DFT results

When Al3In2N3P2 (R3m) (ε_[0001] = +1.5%, uniaxial) is calculated with DFT (r2SCAN), the mean atomic volume is 16 A^3/atom.